DFT results

tetragonal Nb₂V (#139) was studied in DFT-r2SCAN, where its bulk modulus K equals 153 GPa.